Calculations on Fe5Si2B in I4/mcm, tetragonal with DFT-r2SCAN yield a V/N of 10.5 Å3/atom.
Calculations on FeRh5Ga4 in P4/mmm, tetragonal with DFT-r2SCAN yield a V/N of 13.5 Å3/atom.
With DFT-r2SCAN, we obtain for CaZnTeS in P3m1, trigonal a V/N of 29.8 Å3/atom.
With DFT-r2SCAN, we obtain for LiSnBr3 in R3c a V/N of 30.3 Å3/atom.
With r2SCAN+U, we obtain for TiGe2O6 in P42/mnm a V/N of 9.7 Å3/atom.
With DFT-r2SCAN, we obtain for MoZn6 in Fm-3m a V/N of 15.8 Å3/atom.
With DFT-r2SCAN, we obtain for AgCuInGaTe4 in I-4, tetragonal a V/N of 30.5 Å3/atom.
Calculations on Cu4TiS4 in I-42m with DFT-r2SCAN yield a V/N of 17.2 Å3/atom.